r²SCAN on HSE06 geometries run on 4H-SiC (P63mc), C-site F neighboring a Si-site vacancy, 4H polytype, charge -2, spin 1/2, on the hexagonal site of Si and the quasi-cubic site of C, about C1 symmetry, nucleus: C with 3 Si at 1.79 to 1.80 Å, 3.38 Å from the atom with the most spin (remark: in a test radical the isotropic part was over 25% off the all-electron value) finished: isotropic ¹³C hyperfine coupling constant = 24.4 MHz, dipolar ¹³C hyperfine coupling constant T (A∥ = a_iso + 2T) = 5.39 MHz
DD-PBE0 on HSE06 geometries run on diamond (C), substitutional Cu atom, charge +1, spin 1, about C3v symmetry, nucleus: C with 4 C at 1.49 to 1.56 Å, 2.57 Å from the atom with the most spin, mean of 6 alike finished: isotropic ¹³C hyperfine coupling constant = -4.60 MHz, dipolar ¹³C hyperfine coupling constant T (A∥ = a_iso + 2T) = 1.32 MHz, Voronoi spin population of the atom = 0.013 electrons